r2SCAN+D3(BJ)-ATM predicts that the barium monoxide(10-10) surface (No. 194) (3.9 Å slab) has an ionization potential of 3.08 eV. Experimentally, BaO (Fm-3m) has an ionisation energy of 5 eV (photoemission threshold).